Calculated properties

[vdW-DF2] ordered Mg0.5Cd0.5S0.75Te0.25 (P3m1), (11-20) surface, 8.4 Å film: ionization energy = 5.79 eV
[PBEsol] SrAuCuSi2 (I-4m2): formation energy = -0.48 eV/atom